Simulation summary

r²SCAN gives intermetallic TaNb2Au6Ga3 [Cmmm, #65] a density of states within about 0.4 eV of the Fermi level of 0.479 states/eV per atom, a highest zone-centre vibration of the computed cell of 196.2 cm⁻¹ and an energy of mixing from NbAu2Ga and TaAu2Ga in the P4/mmm structure of -0.761 meV/atom.
vdW-DF2 predicts that InVTiHfC [Pmmm, #47] has a density of states within about 0.4 eV of the Fermi level of 0.818 states/eV per atom.
N12-SX gives HgGeTe [P3m1, #156] a density of states within about 0.4 eV of the Fermi level of 0.130 states/eV per atom.
HSEsol predicts that intermetallic Rh3Pt6Zn2Cd [C2/m, #12] has a density of states within about 0.4 eV of the Fermi level of 0.539 states/eV per atom and an energy of mixing from RhPt2Zn and RhPt2Cd in the Cmmm structure of 5.622 meV/atom.
HSE predicts that cubic FeBaO3 has a density of states within about 0.4 eV of the Fermi level of 0.096 states/eV per atom, a spin polarisation near the Fermi level of 92.71 % and a largest spin moment on one atom of 3.724 μB.
rVV10 predicts that gold difluoride [Cmce, #64] has a density of states within about 0.4 eV of the Fermi level of 0.462 states/eV per atom.
HSE gives In3SbSe2 [Fmmm, #69] a density of states within about 0.4 eV of the Fermi level of 0.279 states/eV per atom.
GGA-PBEsol predicts that ordered Hf0.25Zr0.75Pt2 [Immm, #71] has a density of states within about 0.4 eV of the Fermi level of 0.659 states/eV per atom.
r²SCAN gives Zr6PtBiSb [P-6] a density of states within about 0.4 eV of the Fermi level of 0.668 states/eV per atom, a highest zone-centre vibration of the computed cell of 218.0 cm⁻¹ and an energy of mixing from Zr6PtSb2 and Zr6PtBi2 in the P-62m structure of -0.962 meV/atom.
BEEF-vdW predicts that TiNb2Ni2Ru [I4/mmm] has a density of states within about 0.4 eV of the Fermi level of 0.894 states/eV per atom.
HSE predicts that TaNi2 [Cmcm] (on the lattice of TaPt2) has a density of states within about 0.4 eV of the Fermi level of 0.338 states/eV per atom and a highest zone-centre vibration of the computed cell of 190.5 cm⁻¹.
TM predicts that the tantalum niobium titanium sulfide Ta2NbTiS8 [Pmm2, #25] has a density of states within about 0.4 eV of the Fermi level of 0.565 states/eV per atom, a spin polarisation near the Fermi level of 7.99 % and a largest spin moment on one atom of 0.297 μB.